DFT results

| formula | symmetry | system | method | remark | result |
|---|---|---|---|---|---|
| perovskite CaTiO3 with 2 K for Ca and 1 O vacancy in 8 formula units | - | lowest arrangement found, stress-free, space group Pm, pseudocubic axes a ≤ b ≤ c | PBEsol on r²SCAN+rVV10 geometries | not checked against measurements | mean Born effective charge of Ca along a 2.55 e; mean Born effective charge of Ca along b 2.47 e; mean Born effective charge of Ca along c 2.41 e; mean Born effective charge of K along a 1.14 e; mean Born effective charge of K along b 1.13 e; mean Born effective charge of K along c 1.18 e |
| fluorinated (001) surface of monoclinic HfO2 with 7.6 bridging F per nm² | - | recoil ejection of Hf from the surface, kick 50° from the outward normal at a random open azimuth to the Hf atom, which has 4 Hf-O and 2 Hf-F bonds to the surface and lies 1.13 Å below the highest atom, 1.06 nm² cell at 0 K | r2SCAN | - | mean length of its Hf-O bonds to the surface (before the kick) 2.05 Å; mean length of its Hf-F bonds to the surface (before the kick) 2.10 Å; Bader charge of the kicked Hf (before the kick) 2.63 e; mean Bader charge of the F bonded to it (before the kick) -0.74 e; mean Bader charge of the O bonded to it (before the kick) -1.28 e |
| osmium monosilicide (OsSi) | Pm-3m | free-standing (110) slab, 1.46 nm thick,, 7 atomic layers thick, [1-10] transport direction, T = 300 K | RPBE on rescaled r²SCAN geometries | not checked against measurements | ballistic conductance per width (Fermi level shifted by -0.2 eV) 11.0 G₀/nm; ballistic conductance per width (Fermi level shifted by -0.1 eV) 9.09 G₀/nm; ballistic conductance per width (Fermi level shifted by +0.1 eV) 6.55 G₀/nm; ballistic conductance per width (Fermi level shifted by +0.2 eV) 6.74 G₀/nm |
| Cl-terminated Si0.5Ge0.5(100)-(2×1) (one Cl per dimer atom) | - | one impact of a neutral 50 eV Kr atom, impinging normally, impact parameters 0.53 Å (Cl, 2.0 Å above the top) and 1.22 Å (Ge, at the top), slab 0 K, depth below the host's uppermost atom, negative if above | r²SCAN molecular dynamics | one trajectory, not a mean | kinetic energy of the slab (at 459.1 fs) 8.41 eV; kinetic energy of the slab (at 543.1 fs) 7.04 eV |
| CH3 substituting for Te in freestanding monolayer 2H-MoTe2 | - | - | rev-vdW-DF2 | the same atoms are lower as another defect; a lower bound, as the guest's own compounds aren't counted; not checked against measurements | formation energy when neutral (Mo-rich, with C from graphite and H from H2 gas) 1.88 eV; formation energy when neutral (Te-rich, with C from graphite and H from H2 gas) 2.15 eV |
| zirconium at the coincidence-lattice interface of rhodium (111) with the oxygen-terminated (0001) face of α-quartz SiO2 | - | area per solute 0.81 nm², supercell with 13:4 surface cells, rotation angle 13.9°, in-plane strains in SiO2 of -1.5% and -1.5% | r2SCAN | this method missed its lab check; an idealized interface, with no sites tried inside the SiO2; the host has moments that may be an artifact; the fracture surfaces are metastable; the bare oxygen-rich face may have a lower form | Rice-Wang change in the work of separation per solute atom (negative if embrittling) (solute on the Rh fracture surface) 3.03 eV; change in the work of separation per area (solute on the Rh fracture surface) 0.60 J/m² |
| single N adatom on a freestanding 1T-ZrS2 monolayer | - | - | r²SCAN+rVV10 | the same atoms are lower as another defect; not checked against measurements | binding energy of the free neutral atom to the sheet (positive if bound) 1.86 eV |
| amorphous indium gallium oxide with an atomic In:Ga ratio of 1:2 | - | Ga atom (bonded to 4 O; 3.53 Å from the defect) at interstitial H (charge +1; as a hydroxyl; nearest metals Ga at 2.3 Å, Ga at 2.4 Å, In at 2.8 Å, Ga at 3.0 Å and Ga at 3.0 Å) | r2SCAN | not checked against measurements; a learned potential made the glass; without the cell's charged background, about 0.2 eV higher per unit of positive charge; with the core hole its sign may differ | initial-state Ga 1s binding-energy shift (relative to its element's mean in the defect-free film) -0.18 eV; initial-state Ga 1s binding-energy shift (relative to the same atom without the defect) 0.10 eV |
| hydrogen-covered AlN(0001) | - | reaction InCH3(g) + H* → InH(CH3)* (insertion in a surface bond) at a surface Al atom, 75% H coverage of the top-layer atoms, lateral cell area 1.00 nm² | transition-state theory on rev-vdW-DF2//r²SCAN+rVV10 | not checked against measurements; a lower path may exist | log10 of the rate of crossing the barrier in s⁻¹ (from the gas at 1 Torr, per free site, 1350 °C) 4.2; log10 of the rate of crossing the barrier in s⁻¹ (from the gas at 1 Torr, per free site, 1600 °C) 4.1; log10 of the rate constant of crossing the barrier in s⁻¹ (from the adsorbed state, 1100 °C) 7.0; log10 of the rate constant of crossing the barrier in s⁻¹ (from the adsorbed state, 1350 °C) 7.9; log10 of the rate constant of crossing the barrier in s⁻¹ (from the adsorbed state, 1600 °C) 8.6 |
| amorphous gallium zinc oxide with an atomic Ga:Zn ratio of 5:1 | - | O atom (bonded to 3 Ga; 2.48 Å from the defect) at an O vacancy holding two H (charge 0; as two H on metals; the missing O was bonded to 3 Ga; nearest metals Ga at 1.7 Å, Ga at 1.9 Å, Ga at 2.0 Å, Ga at 3.2 Å and Zn at 3.2 Å) | HSE06 on r²SCAN geometries | such values missed their lab check; a learned potential made the glass; includes a lasting rearrangement of the glass | quadrupole coupling C_Q of ¹⁷O 5.34 MHz |
| wurtzite ZnO | P63mc | Ga on Zn's site next to N on O's site, charge +1, spin 1/2, about Cs symmetry, nucleus: O with 1 Ga at 1.88 Å and 3 Zn at 2.02 to 2.04 Å, 3.03 Å from the atom with the most spin | HSE06 | - | isotropic ¹⁷O hyperfine coupling a -1.92 MHz; axial ¹⁷O hyperfine coupling b (A∥ = a + 2b) -2.77 MHz; quadrupole coupling eQVzz/h of ¹⁷O -1.99 MHz; field-gradient asymmetry η 0.01; net spin on the atom (in its Voronoi cell) 0.014 electrons; net p spin on the atom (in its PAW sphere) 0.013 electrons |
| niobium trialuminide (NbAl3) | I4/mmm | Ta_Al center, most stable of the symmetry-inequivalent sites | r2SCAN | - | Bader charge of Ta -0.18 e; magnetic moment of Ta 0 μB; relaxation volume 5.2 Å³; shortest Ta-Nb distance 2.78 Å; shortest Ta-Al distance 2.88 Å |